First-principles data

Within DFT (r2SCAN), a Zn atom (neighbours O at 1.91, 1.99 and 2.00 Å; H at 1.62 Å; nearest metal In at 3.01 Å; 1.62 Å from the defect) at an O vacancy holding one H (charge -1; as H on metal; the missing O was bonded to 2 In and 1 Zn; nearest metals Ga at 1.1 Å, Zn at 1.8 Å, Zn at 2.0 Å, In at 3.3 Å and Zn at 3.4 Å) in non-crystalline In–Ga–Zn oxide with [In]:[Ga]:[Zn] = 3:1:1 (remark: not checked against measurements; a learned potential made the glass; it may ionize in a larger cell; metals trap two of the electrons, and in HSE06 such forms are almost never as stable as charge +1; without the cell's charged background, about 0.2 eV higher per unit of positive charge; with the core hole its sign may differ) is found to have an initial-state Zn 1s core-level binding energy shift relative to the Zn average in the defect-free film of 0.43 eV and a change in the atom's initial-state Zn 1s binding energy on introducing the defect of 0.40 eV.